Calculated properties

## precursor complex in the gas-phase ligand metathesis of WH₃(O)F with BH₃ giving WH₄(O) and BH₂F, spin singlet
ωB97X-V results
Hirshfeld fragment charge (first reactant): 0.09 e

## ligand-transfer intermediate in the gas-phase reaction PtH₃F₃ + SiH₄ → PtH₄F₂ + SiH₃F, triplet, whose only reacting bonds are the old Pt-F and the new Si-F
ωB97X-D3(BJ) results
Hirshfeld fragment charge (first reactant): -0.22 e
sum of atomic spin populations over the first reactant: 1.02

## ligand-transfer intermediate in the gas-phase reaction MoOF₄ + Al(C₂H₅)₃ → MoO(C₂H₅)F₃ + Al(C₂H₅)₂F, singlet, with both the reactant and the product bonds
ωB97X-V results
Hirshfeld fragment charge (first reactant): 0.04 e